Calculated properties

Q: What does LDA give for orthorhombic Co-Ni compound Co2Ni3 (Immm, #71)?
A: The magnetic moment is 0.99 Bohr magnetons per atom.